First-principles data

- monoclinic Ca₄IrCu (C2/c, #15), (001) surface, slab thickness = 8.0 Å: optB88-vdW density of states within about 0.2 eV of the Fermi level 0.735 states/eV per atom
- monoclinic Cs₂CaZn₂Se₂S₂ (C2/m, #12): WC formation energy -1.24 eV/atom